Calculated properties

## diamond cubic Si (space group Fd-3m), interstitial Zr, in its lowest form at each charge
DFT (r2SCAN) results
remark: the spin is unsure
defect relaxation volume in charge state +2 at EF = E_VBM: 18.3 Å3
defect relaxation volume in charge state +2 at EF = E_CBM: 12.6 Å3
sensitivity of the defect formation energy to biaxial tensile strain in the (001) plane, charge state +2, electron chemical potential at the VBM: -140 meV/%
rate of change of the formation energy with uniaxial-stress tensile strain along [110], q = +2, Fermi energy at the valence band edge, lowest value over orientations: -71 meV/%
maximum strain derivative of the defect formation energy over orientations, uniaxial tension along [110], charge state +2, Fermi level at the VBM: -61 meV/%

## θ-Al2O3 (space group C2/m), N on O's site next to a vacancy of O, in the lowest form on its migration path
DFT-PBEsol results
remark: a rival form or path lies close; not checked against measurements
defect relaxation volume in charge state +1 at EF = E_VBM: 3.1 Å3
defect relaxation volume in charge state +1 at EF = E_CBM: 10.3 Å3

## zincite (zinc oxide), complex formed by an oxygen vacancy and an oxygen vacancy, in its lowest form at each charge
hybrid DFT (HSE06) results
remark: the pair may not be bound; not checked against measurements
V_rel (q = 0): -14.8 Å3
dE_f/dε for biaxial strain in the (001) plane, tension positive, q = 0: 167 meV/%
strain derivative of the defect formation energy for uniaxial stress along [100] (tensile strain positive), charge state 0, minimum over defect orientations: 45 meV/%
strain derivative of the defect formation energy for uniaxial stress along [100] (tensile strain positive), charge state 0, maximum over defect orientations: 48 meV/%

## Mo₃Si (trimolybdenum silicide) (space group Pm3̄n, No. 223), off-center C on the Si site
DFT (r2SCAN) results
point-defect relaxation volume from a 216-site supercell calculation: -3.8 Å3
d_min(defect–Mo): 2.15 Å
displacement of the C defect atom from its site center: 0.67 Å
Q_Bader(C), defect atom: -1.25 e

## RhSi (rhodium silicide) (space group P2₁3, No. 198), rhodium-on-silicon antisite
DFT (r2SCAN) results
point-defect relaxation volume from a 128-site supercell calculation: 5.7 Å3
net atomic charge of antisite Rh from Bader analysis: -0.25 e

## wurtzite AlN (space group P63mc), interstitial C, in its lowest form at each charge
DFT (r2SCAN) results
remark: the spin is unsure; not checked against measurements
V_rel (q = 0): 13.2 Å3
dE_f/dε for biaxial strain in the (001) plane, tension positive, q = 0: -248 meV/%
strain derivative of the defect formation energy for uniaxial stress along [100] (tensile strain positive), charge state 0, minimum over defect orientations: -103 meV/%
strain derivative of the defect formation energy for uniaxial stress along [100] (tensile strain positive), charge state 0, maximum over defect orientations: -59 meV/%

## zinc-blende gallium phosphide (space group F4̄3m, No. 216), gallium-site copper, in its lowest form at each charge
hybrid DFT (HSE06) results
remark: not checked against measurements
V_rel (q = 0): -4.5 Å3
min. slope of formation energy vs. (001) biaxial tensile strain across orientational variants of the defect, charge 0: -5 meV/%
biaxial strain coefficient of the defect formation energy ((001) plane, tensile positive), highest value over all orientations, charge state 0: 44 meV/%
strain derivative of the defect formation energy for uniaxial stress along [110] (tensile strain positive), charge state 0, minimum over defect orientations: -37 meV/%
strain derivative of the defect formation energy for uniaxial stress along [110] (tensile strain positive), charge state 0, maximum over defect orientations: 32 meV/%

## monoclinic zirconia (space group P2₁/c, No. 14), zirconium-site nickel, in its lowest form at each charge
DFT (r2SCAN) results
remark: not checked against measurements
defect relaxation volume in charge state -2 at EF = E_VBM: 2.1 Å3
defect relaxation volume in charge state -2 at EF = E_CBM: 1.9 Å3

## wurtzite GaN (space group P63mc), interstitial Ar, in the lowest form on its migration path
hybrid DFT (HSE06) results
remark: not checked against measurements
V_rel (q = 0): 21.2 Å3

## 4H-silicon carbide, lithium interstitial, in the lowest form on its migration path
DFT (r2SCAN) results
remark: a rival form or path lies close; not checked against measurements
defect relaxation volume in charge state +1 at EF = E_VBM: 4.9 Å3
defect relaxation volume in charge state +1 at EF = E_CBM: 5.3 Å3

## tetragonal germanium dioxide, complex formed by oxygen-site fluorine and an oxygen vacancy, in the lowest form on its migration path
DD-r2SCAN results
remark: a rival form or path lies close; not checked against measurements
defect relaxation volume in charge state +1 at EF = E_VBM: -1.3 Å3
defect relaxation volume in charge state +1 at EF = E_CBM: 7.0 Å3

## CuAl2 (space group I4/mcm), interstitial O
DFT (r2SCAN) results
point-defect relaxation volume from a 192-site supercell calculation: 6.2 Å3
d_min(defect–Al): 1.92 Å

## MoSi₂ (molybdenum disilicide) (space group I4/mmm, No. 139), silicon-site platinum
DFT (r2SCAN) results
point-defect relaxation volume from a 225-site supercell calculation: 7.0 Å3
d_min(defect–Si): 2.48 Å
displacement of the Pt defect atom from its site center: 0.12 Å
Q_Bader(Pt), defect atom: -1.37 e

## AlIr (space group Pm3̄m, No. 221), hydrogen interstitial
DFT (r2SCAN) results
point-defect relaxation volume from a 216-site supercell calculation: 5.1 Å3
d_min(defect–Ir): 1.69 Å
Q_Bader(H), defect atom: -0.30 e

## cubic zirconium nitride, zirconium-site yttrium
DFT (r2SCAN) results
remark: not checked against measurements
relaxation volume: 4.1 Å3
biaxial strain coefficient of the formation energy, (001) plane, tensile strain positive: -105 meV/%
∂E_form/∂ε for [100] uniaxial loading with free lateral relaxation, tensile strain positive: -43 meV/%

## InGaZnO₄ (IGZO) (space group P2/m, No. 10), zinc-on-indium antisite, with its cations ordered, in its lowest form at each charge
DD-r2SCAN results
remark: not checked against measurements
defect relaxation volume in charge state +1 at EF = E_VBM: -0.9 Å3
defect relaxation volume in charge state +1 at EF = E_CBM: 2.8 Å3

## bcc iron, substitutional antimony atom
RPBE results
remark: this method missed its lab check
relaxation volume: 11.7 Å3
biaxial strain coefficient of the formation energy, (110) plane, tensile strain positive: -143 meV/%
∂E_form/∂ε for [100] uniaxial loading with free lateral relaxation, tensile strain positive: -38 meV/%

## HfO₂ (hafnium oxide) (space group Pca2₁, No. 29), complex formed by hafnium-site aluminum and a hydrogen interstitial, in its lowest form at each charge
DD-r2SCAN results
remark: not checked against measurements
defect relaxation volume in charge state -2 at EF = E_VBM: 1.6 Å3
defect relaxation volume in charge state -2 at EF = E_CBM: -2.1 Å3
sensitivity of the defect formation energy to biaxial tensile strain in the (001) plane, charge state -2, electron chemical potential at the VBM: 39 meV/%
rate of change of formation energy with axial tensile strain, stress applied along [100] only, charge -2, electron chemical potential at the valence band maximum: 8 meV/%

## B2 ruthenium aluminide, ruthenium-site copper
DFT-PBEsol results
remark: not checked against measurements
relaxation volume: -0.7 Å3
biaxial strain coefficient of the formation energy, (001) plane, tensile strain positive: 10 meV/%
∂E_form/∂ε for [100] uniaxial loading with free lateral relaxation, tensile strain positive: 3 meV/%

## HfZrO₄ (HZO) (space group Pc, No. 7), zirconium-site aluminum, an ordered alloy, in its lowest form at each charge
DD-r2SCAN results
remark: not checked against measurements
defect relaxation volume in charge state -1 at EF = E_VBM: -2.6 Å3
defect relaxation volume in charge state -1 at EF = E_CBM: -4.8 Å3
sensitivity of the defect formation energy to biaxial tensile strain in the (001) plane, charge state -1, electron chemical potential at the VBM: 55 meV/%
rate of change of formation energy with axial tensile strain, stress applied along [100] only, charge -1, electron chemical potential at the valence band maximum: 4 meV/%

## bixbyite indium oxide, oxygen-site bromine, in its lowest form at each charge
DFT (r2SCAN) results
remark: not checked against measurements
defect relaxation volume in charge state +2 at EF = E_VBM: 17.7 Å3
defect relaxation volume in charge state +2 at EF = E_CBM: 28.5 Å3

## TiN (titanium nitride) (space group Fm3̄m, No. 225), sulfur interstitial, most stable site, S takes a site of N and pushes that atom out, S next to 6 Ti and 6 N, host N displaced off the lattice sites
DFT (r2SCAN) results
remark: rough, from a coarse k-mesh
relaxation volume: 22.6 Å3

## β-gallium oxide (space group C2/m, No. 12), complex formed by gallium-site tin and a gallium vacancy, in the lowest form on its migration path
DFT (r2SCAN) results
remark: depends on the cell's size; not checked against measurements
defect relaxation volume in charge state -2 at EF = E_VBM: 7.8 Å3
defect relaxation volume in charge state -2 at EF = E_CBM: -6.6 Å3

## zircon (ZrSiO₄), complex formed by an oxygen vacancy and an oxygen vacancy, in its lowest form at each charge
hybrid DFT (HSE06) results
remark: not checked against measurements
V_rel (q = 0): -4.0 Å3
dE_f/dε for biaxial strain in the (001) plane, tension positive, q = 0: 18 meV/%
strain derivative of the defect formation energy for uniaxial stress along [100] (tensile strain positive), charge state 0, minimum over defect orientations: 8 meV/%
strain derivative of the defect formation energy for uniaxial stress along [100] (tensile strain positive), charge state 0, maximum over defect orientations: 9 meV/%